r2SCAN predicts that monoclinic Mo4SOSe3Te3 (Pm) (remark: doubtful: it includes the strain energy of another functional's geometry) has a mixing energy relative to Mo4S2Se3Te3 and Mo4O2Se3Te3 in the Pm structure of 1.510 meV/atom.